We ran r2SCAN+rVV10 on a single Na adatom on bare InP(110) (remark: this method missed its lab check on barriers) and found that its surface migration energy by the hopping mechanism, second easiest direction is 0.627 eV.
When a single Pd adatom on clean NiSi(010) (Pnma setting with b as the shortest axis) is calculated with RPBE (remark: the same calculation in r2SCAN+rVV10 missed its lab check on barriers; the thin slab distorts; the surface is metastable, as it has a lower form), the surface migration energy by the hopping mechanism, second easiest direction is 1.479 eV.